First-principles data

Within r2SCAN, the Ti₃Rh₂Pd(101) surface (P4/mmm) (11.2 Å film) is found to have an electronic DOS in a window of about ±0.2 eV centered on the Fermi energy of 0.884 states/eV per atom.

Within HSE12s+SOC, PtAg₃ (I4/mmm) is found to have an electronic DOS in a window of about ±0.2 eV centered on the Fermi energy of 0.233 states/eV per atom and an average electron speed at the Fermi level of 11.24 10⁵ m/s.

Within WC, a film, in (100) orientation, of chromium diphosphide (about 7 Å thick, with W for the outermost Cr) is found to have an electronic DOS in a window of about ±0.2 eV centered on the Fermi energy of 0.535 states/eV per atom.

the ZrNb₂CrC₄(112̄0) surface (R3m) (4.7 Å film) was studied in PBEsol, where its electronic DOS in a window of about ±0.2 eV centered on the Fermi energy equals 0.504 states/eV per atom, its electron spin polarization in an energy window around E_F equals 2.43 % and its highest spin moment of any atom equals 0.323 μ_B.

Within LDA, SrRu₂Ge₂ (I4/mmm) is found to have an electronic DOS in a window of about ±0.2 eV centered on the Fermi energy of 0.468 states/eV per atom.

Within PBEsol, the (10-10) surface of Sc2Ir3Ga (P-3m1) (7.6 Å film) is found to have an electronic DOS in a window of about ±0.2 eV centered on the Fermi energy of 0.580 states/eV per atom.

A film, in (110) orientation, of Ta₃W (about 9 Å thick) was studied in TASK, where its electronic DOS in a window of about ±0.2 eV centered on the Fermi energy equals 0.915 states/eV per atom.

the TiNbO₄(100) surface (Pmma) (7.8 Å film) was studied in N12, where its electronic DOS in a window of about ±0.2 eV centered on the Fermi energy equals 0.398 states/eV per atom, its electron spin polarization in an energy window around E_F equals 55.85 % and its highest spin moment of any atom equals 0.674 μ_B.

Within HISS, the Fe₅NiAl₆(010) surface (Cmmm) (6.0 Å film) is found to have an electronic DOS in a window of about ±0.2 eV centered on the Fermi energy of 0.209 states/eV per atom, an electron spin polarization in an energy window around E_F of 45.72 % and a highest spin moment of any atom of 2.695 μ_B.

Within optB86b-vdW, a 2D sheet of Bi₃S₄ (R3̄m) (2 layers) is found to have an electronic DOS in a window of about ±0.2 eV centered on the Fermi energy of 0.319 states/eV per atom.

Within HSE06, the YPd₂Si(100) surface (Pnma) (10.9 Å film) is found to have an electronic DOS in a window of about ±0.2 eV centered on the Fermi energy of 0.416 states/eV per atom.

the ZrNiCuSi₂(100) surface (I4̄m2) (5.6 Å film) was studied in r2SCAN, where its electronic DOS in a window of about ±0.2 eV centered on the Fermi energy equals 0.875 states/eV per atom.

AuCu3-type YPd₃ was studied in sX-LDA, where its electronic DOS in a window of about ±0.2 eV centered on the Fermi energy equals 0.209 states/eV per atom and its average electron speed at the Fermi level equals 9.347 10⁵ m/s.

FePt₃Ga (C2/c) was studied in HSE06, where its electronic DOS in a window of about ±0.2 eV centered on the Fermi energy equals 0.288 states/eV per atom, its electron spin polarization in an energy window around E_F equals -22.52 % and its highest spin moment of any atom equals 3.682 μ_B.

Within AM05, the BaInGa₂Ge(100) surface (C2) (9.7 Å film) (remark: doubtful) is found to have an electronic DOS in a window of about ±0.2 eV centered on the Fermi energy of 0.350 states/eV per atom.

Within HSE06, Au₃Ag₄In₂ (C2/m) is found to have an electronic DOS in a window of about ±0.2 eV centered on the Fermi energy of 0.263 states/eV per atom.

Within r2SCAN, the (110) surface of Ir3Zn7 (C2/m) (14.7 Å film) is found to have an electronic DOS in a window of about ±0.2 eV centered on the Fermi energy of 0.299 states/eV per atom.

Within r2SCAN, ScHf₂Rh₄Zn (R3̄m) is found to have an electronic DOS in a window of about ±0.2 eV centered on the Fermi energy of 0.564 states/eV per atom.

A 2D sheet of TaSnS₄ (C2/m) (2 layers) was studied in HSE06+D3(BJ), where its electronic DOS in a window of about ±0.2 eV centered on the Fermi energy equals 0.326 states/eV per atom.

Within HISS, a (010) film of GdSi (about 8 Å thick, with La for the outermost Gd) is found to have an electronic DOS in a window of about ±0.2 eV centered on the Fermi energy of 0.308 states/eV per atom, an electron spin polarization in an energy window around E_F of 28.83 % and a highest spin moment of any atom of 7.353 μ_B.

the Ru₂NiAl₃(110) surface (P4/mmm) (6.3 Å film) was studied in r2SCAN, where its electronic DOS in a window of about ±0.2 eV centered on the Fermi energy equals 0.561 states/eV per atom.

Within r2SCAN, the Ti₂GaGe₃(010) surface (Amm2) (10.9 Å film) is found to have an electronic DOS in a window of about ±0.2 eV centered on the Fermi energy of 0.559 states/eV per atom.

Within r²SCAN-L, SnAu (Pm-3m) is found to have an electronic DOS in a window of about ±0.2 eV centered on the Fermi energy of 0.430 states/eV per atom and an average electron speed at the Fermi level of 12.56 10⁵ m/s.

the HfNi₇As₂(100) surface (I4/mmm) (5.6 Å film) was studied in r²SCAN+SOC, where its electronic DOS in a window of about ±0.2 eV centered on the Fermi energy equals 0.659 states/eV per atom.

Within HISS, the (010) surface of Mg4La2PtPd (Amm2) (4.3 Å film) (remark: doubtful) is found to have an electronic DOS in a window of about ±0.2 eV centered on the Fermi energy of 0.487 states/eV per atom.

The (100) surface of BaAgSn (P4/nmm) (12.2 Å film) was studied in PBEsol+SOC (remark: doubtful), where its electronic DOS in a window of about ±0.2 eV centered on the Fermi energy equals 0.558 states/eV per atom.

YIrZn (Cmcm) was studied in HSE06, where its electronic DOS in a window of about ±0.2 eV centered on the Fermi energy equals 0.399 states/eV per atom.

Within HSE06, the C14 TiCr₂(101̄0) surface (P6₃/mmc) (4.2 Å film) is found to have an electronic DOS in a window of about ±0.2 eV centered on the Fermi energy of 0.821 states/eV per atom.

Within r²SCAN+SOC, the (100) surface of RhCu3 (I4/mmm) (7.3 Å film) is found to have an electronic DOS in a window of about ±0.2 eV centered on the Fermi energy of 0.724 states/eV per atom.

The (100) surface of Nb6PtGa (I4/mmm) (11.9 Å film) was studied in r2SCAN, where its electronic DOS in a window of about ±0.2 eV centered on the Fermi energy equals 0.967 states/eV per atom.

the CoRhAs₂(010) surface (P2₁/m) (3.5 Å film) was studied in PBEsol (remark: doubtful), where its electronic DOS in a window of about ±0.2 eV centered on the Fermi energy equals 0.618 states/eV per atom.

Sr₂PtSn₆ (P3̄m1) was studied in LDA, where its electronic DOS in a window of about ±0.2 eV centered on the Fermi energy equals 0.463 states/eV per atom.